Calculated properties

orthorhombic ruthenium tetracarbonyl [Ibam, orthorhombic], B(C) (site 1 of 2), 1/16 substitution; PBE0; calculated ε(lowest unoccupied) − ε(highest occupied) 0.000 eV